First-principles data

| crystal | symmetry | theory | mean distance from the Ni site to its 12 nearest neighbours [Å] |
|---|---|---|---|
| intermetallic RhNiAl2 | No. 12 | GGA-PBEsol | 2.643 |
| intermetallic Ag3Ni3Sn2 | No. 6 | GGA-PBEsol | 2.806 |